DFT results

[PBEsol] trigonal La3Pt2CuIn3 [P31m, No. 157]: DOS near E_F (about ±0.4 eV) = 0.565 states/eV per atom
[PBEsol] AgCuIn2S4 [I-42m]: calculated band gap = 0.00 eV
[HSE06] hexagonal Mg2FeGa3 [P6_3/mmc, No. 194], (10-10) surface plane, d_slab = 13.5 Å: net spin moment = 0.38 μB per atom
[r2SCAN] tetragonal ordered In0.25Al0.75P0.5As0.5 [P-4m2, No. 115], neutral antisite As on the Al sublattice (next to 2 As and 2 P), supercell size: 32 atoms: average nearest-neighbor outward relaxation at the defect site = 0.133 angstrom, max. displacement of host atoms = 0.140 angstrom
[r2SCAN+SOC] MgPd3In3 [R-3m], Ga substituting for In, 1 in 12 (remark: doubtful: it includes the strain energy of another functional's geometry): substitution energy E_sub = 0.12 eV
[r2SCAN+D4] chalcopyrite cadmium silicon arsenide, Cl-on-As substitution, 1/16 substitution: substitution energy E_sub = 0.51 eV
[HSE06] RhAsTe [Pca21], (010) surface, 12.3 Å film: ionization energy = 5.21 eV
[LDA] monoclinic Sc5Si6 [P2/m, No. 10], Ti-on-Sc substitution (site 2 of 3), 1/20 substitution (remark: doubtful: it includes the strain energy of another functional's geometry): substitution energy E_sub = 0.37 eV
[LDA] rhombohedral CaMg2LaAg4 [R-3m, No. 166], neutral La vacancy, 32-site supercell, all Δμ = 0 relative to the elemental phases (remark: doubtful: it includes the strain energy of another functional's geometry): ΔE_f = 2.15 eV
[BEEF-vdW] orthorhombic Si4C3Ge [Pmc2_1, No. 26], neutral Ge vacancy, 32-site supercell, all Δμ = 0 relative to the elemental phases: ΔE_f = 2.66 eV
[r2SCAN] hexagonal DyRu3B2 [P6/mmm, No. 191]: DOS near E_F (about ±0.4 eV) = 0.755 states/eV per atom, spin polarization ratio near the Fermi energy = -6.46 %, max. atomic spin moment m_s = 4.992 Bohr magnetons
[HSE06] rhombohedral RuTlF6 [R-3m, No. 166], (11-20) surface plane, d_slab = 15.5 Å: ionization energy = 9.47 eV
[r2SCAN+rVV10] monoclinic ordered Sn0.25Ge0.1875Si0.5625 [Pm, No. 6], neutral Ge vacancy (next to 2 Ge, 1 Si and 1 Sn), supercell size: 32 atoms: calculated energy gap between occupied and unoccupied states = 0.000 eV
[r2SCAN+D3(BJ)] tetragonal Ta2NbO6 [P4_2/mnm, No. 136], (100) surface plane, d_slab = 9.9 Å: ionization energy = 5.10 eV
[MGGAC] L21 Co2FeSi, Cu-on-Co substitution, 1/16 substitution: DOS near E_F (about ±0.4 eV) = 0.252 states/eV per atom, spin polarization ratio near the Fermi energy = 11.16 %, total spin magnetic moment of the cell = 45.98 Bohr magnetons, max. atomic spin moment m_s = 3.143 Bohr magnetons
[r2SCAN] tetragonal Ba2ZnAl7 [P-4m2, No. 115], neutral interstitial Al, 40-site supercell, all Δμ = 0 relative to the elemental phases (remark: doubtful): ΔE_f = 1.32 eV
[HSE06] tetragonal Zr3MoRh2 [P4/mmm, No. 123], Nb-on-Zr substitution (14-fold site), 1/12 substitution: DOS near E_F (about ±0.4 eV) = 0.478 states/eV per atom
[r2SCAN] tetragonal Ta5VPt2 [P-4m2, No. 115], Ni-on-Pt substitution, 1/8 substitution: substitution energy E_sub = 1.56 eV
[r2SCAN+D4] tetragonal ordered CdSe0.5Te0.5 [P4/nmm, No. 129], (100) surface plane, d_slab = 8.3 Å: calculated direct band gap = 1.327 eV
[MS0] trigonal PdPtGe [P31m, No. 157]: DOS near E_F (about ±0.4 eV) = 0.224 states/eV per atom
[r2SCAN] orthorhombic Sc6Zn5Si [Cmmm, No. 65], (010) surface plane, d_slab = 14.0 Å: mean nearest-neighbour (NN) spacing = 2.825 angstrom, slab thickness d between the centres of the outermost atoms = 11.96 angstrom, minimum atomic pair distance r_min = 2.794 angstrom
[PBEsol] BaAg2SiSTe3 [P1], O substituting for S, 1 in 4: unit-cell edge length a = 6.274 angstrom, cell length b = 6.692 angstrom, c = 6.833 angstrom, mean separation between the doped site and its nearest neighbour (NN) = 1.614 angstrom, per-atom volume change ΔV/V_0 = -1.215 %
[r2SCAN-L] tetragonal Ca2ScPd4Ge3 [P-4m2, No. 115], Sb-on-Ge substitution (8-fold site), dopant: Sb, 6.67%: DOS near E_F (about ±0.4 eV) = 0.564 states/eV per atom
[SCAN] monoclinic cadmium metastannate (CdSnO3) [P2_1/m, No. 11] (remark: doubtful): directionally averaged hole effective mass (harmonic mean) = 0.941 m_e